{"formula": "single Ni adatom at a close-packed step of Cu(100)", "xc": "r2SCAN+rVV10", "d(Cu)_min at the bottom of the step [angstrom]": 2.33, "atoms-in-molecules (Bader) charge at the step foot [e]": -0.06, "absolute Hirshfeld spin moment at the foot of the step [μB]": 0.24}